Formula; Space group; Case; Theory; Remark; Result
SiO2 (amorphous, surface OH: 4.1 nm⁻²); -; "band of the bend of OH bonded to Si (mixed with the motion of the slab's own bonds; Si-O stretch of OH bonded to Si; the 2nd highest in wavenumber of 3 such; one mode per cell) at the reacting site before the step O-H* + SiMe3(NEt2) → O-SiMe2(NEt2)* + CH4, 1.5 nm² cell"; r2SCAN+rVV10; "such values missed their lab check in r2SCAN+rVV10; one small patch, and a learned potential made the glass; less sure, as it couples to atoms that were held"; harmonic frequency ω 870 cm-1
zinc-blende SiGe; F-43m; Sb on Si's site next to interstitial O, an ordered alloy, charge -1, Cs symmetry, local vibrational mode: the 3rd highest of 8, mostly of atoms other than the defect's O; DFT (r2SCAN); -; "harmonic frequency ω 451 cm-1; harmonic mode frequency ω (64-site supercell, Brillouin zone sampled at one point) 449 cm-1"
polar orthorhombic HfO2; Pca2_1; N–Ti complex (N_{O}–Ti_{Hf}), charge +1, at a 3-fold site of O, C1 symmetry, local vibrational mode: the only one, mainly a stretch of O-N; PBEsol at r2SCAN's lattice; "its lab check passed, but had no case like this; may lie within the host's longitudinal optical band"; harmonic frequency ω 841 cm-1
Ru(0001), with a quarter layer of O in hcp hollows (2×2); -; "band of the bend of CH bonded to two C and Ru (mixed with the skeletal bend at CH bonded to two C and Ru; the 4th highest in wavenumber of 5 such; 11 modes per cell) at the reacting site after the step RuCp2 → C10H9Ru* + H* (RuCp2 dissociates at a C-H bond of a ring), 1.0 nm² cell"; r2SCAN+rVV10; "such values missed their lab check in r2SCAN+rVV10; the product may have lower forms"; "mean harmonic wavenumber weighted by IR intensity 832 cm-1; vibrational wavenumber in the harmonic approximation with hydrogen exchanged for deuterium 708 cm-1"
bare Mo(110); -; "band of the Si-Cl stretch of Cl bonded to Si (mixed with the symmetric Mo-Si stretch of Si bonded to Cl and three Mo; one mode per cell) at the reacting site before the step SiH2Cl* → SiH2* + Cl* (earlier: SiH2Cl2 dissociates at its bond to Cl), 1.1 nm² cell"; DFT (PBEsol); such values missed their lab check in r2SCAN+rVV10; harmonic frequency ω 577 cm-1
alpha-GaN; -; B–Fe complex (B_{Ga}–Fe_{Ga}), charge 0, C1 symmetry, local vibrational mode: the highest of 7; PBEsol at r2SCAN's lattice; may lie within the host's longitudinal optical band; harmonic frequency ω 746 cm-1
p(2×2) asymmetric-dimer phase of bare Si(100); -; "band of the Hf-Cl stretch of Cl bonded to Hf (the higher in wavenumber of 2 such; one mode per cell) at the reacting site before the step HfCl3* → HfCl2* + Cl* (earlier: HfCl4 dissociates at its bond to Cl), 1.2 nm² cell"; DFT (PBEsol); -; harmonic frequency ω 389 cm-1
clean Ir(111) surface; -; "band of the Ir-Si stretch of Si bonded to three C and Ir (mixed with the skeletal bend at Si bonded to three C and Ir; one mode per cell) at the reacting site after the step SiHMe3 → SiMe3* + H*, 1.0 nm² cell"; DFT (PBEsol); "such values missed their lab check in r2SCAN+rVV10; the product may have lower forms"; harmonic frequency ω 300 cm-1